Simulation summary

compound & symmetry & theory & max. Γ phonon freq. (computed cell) [cm^-1] & maximum site-projected spin moment [μ_B] & measured \\
\hline
MnS & R-3m & DFT (PBEsol) & 294.1 & 4.040 & MnS (α, Fm-3m): ordered moment = 5 μB (for Mn, low temperature, neutron diffraction) \\